When Mn on Mo's site beside an adatom of H in free-standing monolayer 2H-MoSe2 is calculated with dielectric-dependent range-separated hybrid r2SCAN (remark: the same atoms are lower as another defect; such values missed their lab check), the transition level above valence band (+1/0) is 0.77 eV, the transition level below conduction band (+1/0) is 1.67 eV, the transition level relative to the vacuum level (+1/0) is -5.22 eV, the transition level above valence band (0/-1) is 1.55 eV, the transition level below conduction band (0/-1) is 0.89 eV and the transition level relative to the vacuum level (0/-1) is -4.44 eV.

When Pt on Mg's site in MgZn7Se8 (F-43m) (an ordered alloy) is calculated with r2SCAN with HSE06 band edges (remark: spin-orbit coupling matters here, and is left out; less sure for a partly filled d or f shell; the host's gap may be too narrow), the transition level above valence band (+1/0) is 0.84 eV, the transition level below conduction band (+1/0) is 1.65 eV, the transition level above valence band (0/-1) is 1.80 eV and the transition level below conduction band (0/-1) is 0.70 eV.

We ran dielectric-dependent range-separated hybrid r2SCAN on Al substituting for P in free-standing puckered monolayer black phosphorus (remark: such values missed their lab check) and found that its transition level above valence band (0/-1) is 1.90 eV, its transition level below conduction band (0/-1) is 0.25 eV and its transition level relative to the vacuum level (0/-1) is -3.86 eV.

We ran PBEsol on r2SCAN geometries on one Sb interstitial in hydrogenated amorphous silicon carbide, a-SiC:H, at 42% H (energetically preferred site of each cell, arithmetic mean over cells) (remark: not checked against measurements; the glass is a bond-switching model) and found that its transition level above valence band (+1/0) is 0.69 eV and its transition level above valence band (0/-1) is 1.70 eV.

We ran r2SCAN meta-GGA on a complex of an oxygen atom occupying an arsenic lattice site and a gallium antisite on the arsenic site in GaAs (gallium(III) arsenide) (energetically preferred configuration in each charge state) and found that its transition level above valence band (0/-1) is 0.29 eV, its pressure coefficient of the transition level's height above the valence band (0/-1) is -12 meV/GPa and its pressure coefficient of the transition level's depth below the conduction band (0/-1) is 122 meV/GPa.

When an arsenic atom occupying an oxygen lattice site in bixbyite indium sesquioxide (M_tot = 1 μ_B at q = +2, M_tot = 0 μ_B at q = +1) is calculated with HSE06 hybrid DFT (remark: it has rearranged away from the named sites; one charge is never the lowest (negative U)), the transition level above valence band (+2/+1) is 1.51 eV and the transition level below conduction band (+2/+1) is 1.09 eV.

We ran G0W0 from r2SCAN + r2SCAN relaxation energies on Pt on Ga's site in GaAl3P4 (P-43m) (an ordered alloy) (remark: spin-orbit coupling matters here, and is left out; less sure for a partly filled d or f shell; a charge may not be stable; a doubtful quasiparticle; not converged with the cell's size; not checked against measurements) and found that its transition level above valence band (+2/+1) is 0.27 eV.

We ran DD-r2SCAN on a complex of a vacant oxygen site and a hafnium atom occupying a lanthanum lattice site in A-type lanthanum(III) oxide (energetically preferred configuration in each charge state) (remark: not checked against measurements) and found that its transition level above valence band (+3/+2) is 4.40 eV, its pressure coefficient of the transition level's height above the valence band (+3/+2) is -27 meV/GPa and its pressure coefficient of the transition level's depth below the conduction band (+3/+2) is 30 meV/GPa.

When interstitial Au in BiSbTe3 (P2/m) (an ordered alloy) is calculated with r2SCAN+rVV10 with HSE06 band edges + a hydrogenic model with r2SCAN's band mass (remark: an unsure finite-size correction; a lower state may be missing; spin-orbit coupling matters here, and is left out; less sure for a partly filled d or f shell; this method missed its lab check), the transition level above valence band (+1/0) is 0.60 eV and the transition level below conduction band (+1/0) is 0.00 eV.

When a complex of nitrogen at an interstitial site and a substitutional antimony dopant in Si (elemental silicon) (energetically preferred configuration in each charge state) is calculated with r2SCAN meta-GGA (remark: one charge would lose its carrier to a band), the transition level above valence band (+2/+1) is -0.08 eV, the pressure coefficient of the transition level's height above the valence band (+2/+1) is -10 meV/GPa and the pressure coefficient of the transition level's depth below the conduction band (+2/+1) is -8 meV/GPa.

We ran DD-r2SCAN on a complex of a sulfur atom occupying a nitrogen lattice site and a beryllium atom occupying an aluminum lattice site in AlN (aluminium nitride) (energetically preferred configuration in each charge state) (remark: not checked against measurements) and found that its transition level above valence band (+1/0) is 0.83 eV, its pressure coefficient of the transition level's height above the valence band (+1/0) is -19 meV/GPa and its pressure coefficient of the transition level's depth below the conduction band (+1/0) is 62 meV/GPa.

We ran HSE06 hybrid DFT on a chromium atom occupying an aluminum lattice site in ordered Ga₀.₅Al₀.₅Sb (P4̄m2) (atomically ordered alloy) (remark: spin-orbit coupling matters here, and is left out; less sure for a partly filled d or f shell; a charge may not be stable; this method missed its lab check) and found that its transition level above valence band (+1/0) is 0.02 eV, its transition level below conduction band (+1/0) is 1.07 eV, its transition level above valence band (-1/-2) is 1.04 eV and its transition level below conduction band (-1/-2) is 0.05 eV.

When a vacant magnesium site in MgO (magnesia) (M_tot = 3 μ_B at q = +1, M_tot = 2 μ_B at q = 0) is calculated with DD-r2SCAN, the transition level above valence band (+1/0) is 1.40 eV and the transition level below conduction band (+1/0) is 7.23 eV.

When nitrogen at an interstitial site in ordered Hf₀.₅Zr₀.₅O₂ (Pc) (total magnetic moment 0 μB for q = +3 and 1 μB for q = +2, metastable configuration at q = +2) is calculated with r2SCAN meta-GGA (remark: this method missed its lab check), the transition level above valence band (+3/+2) is 0.70 eV and the transition level below conduction band (+3/+2) is 3.77 eV.

When an iridium atom occupying a gallium lattice site in GaP (gallium(III) phosphide) (M_tot = 0 μ_B at q = +2, M_tot = 1 μ_B at q = +1) is calculated with r2SCAN meta-GGA (remark: this method missed its lab check), the transition level above valence band (+2/+1) is 0.09 eV and the transition level below conduction band (+2/+1) is 1.76 eV.

When Mo on Ge's site in Ge4Se3S (P-1) (an ordered alloy, on the 2i site with 1 S + 2 Se neighbours at a mean 2.53 Å) is calculated with r2SCAN+rVV10 with HSE06 band edges (remark: less sure for a partly filled d or f shell; a charge may not be stable), the transition level above valence band (-1/-2) is 1.18 eV and the transition level below conduction band (-1/-2) is 0.27 eV.